{"compound": "YBiTe₆", "space_group": "Amm2, orthorhombic", "method": "r2SCAN+rVV10", "average volume per atom [Å^3/atom]": 30.7}
{"compound": "LaBiO₃", "space_group": "Pnma, orthorhombic", "method": "r2SCAN+rVV10", "average volume per atom [Å^3/atom]": 16.3}